Crystal	Case	Theory	Remark	Fermi contact term for ⁶⁹Ga [MHz]	Dipolar hyperfine coupling T(⁶⁹Ga) (A∥ = A_iso + 2T) [MHz]
wurtzite gallium nitride	(P_N–F_i) defect complex, charge 0, spin 1/2, about Cs symmetry, nucleus: Ga with 3 N at 1.91 to 1.93 Å and 1 P at 2.27 Å, 2.27 Å from the atom with the most spin	hybrid DFT (HSE06)	this charge is never the stable one; the isotropic part lacks core polarization	110	55.9